At the r2SCAN+rVV10 level, O₃ adsorbed on a bare NiO(100) slab (coverage 0.73 per nm², intact) (remark: the gap nearly closes, so it's sensitive to the cell and method; no Hubbard U) shows a shortest O(adsorbate)-Ni(surface) bond length of 1.94 angstrom and a maximum change in O–O bond length upon adsorption of 0.104 angstrom.